Computed values

Formula & Symmetry & System & Theory & Result \\
\hline
TaW$_2$ & I4/mmm & - & PBEsol & mass density 18.69 g cm⁻³; average nearest-neighbor distance 2.744 Å; cell length a 3.185 Å; unit cell dimension c 9.610 Å; ⟨d$_{NN}$⟩ (Ta site, 8-fold coordination) 2.784 Å \\
orthorhombic SrMnCO2 & Pmmm, orthorhombic & uniaxially strained by +1% along [100] & PBEsol & net magnetization 0.00 μ_B/atom \\
CuMg$_3$O$_4$ & C2/m & - & PBE & volume per atom 9.7 Å³ per atom \\
Au$_3$In$_4$P$_7$ & R3m & - & MS2 & near-Fermi-level density of states (DOS, window half-width ≈ 0.4 eV) 0.423 states/eV per atom \\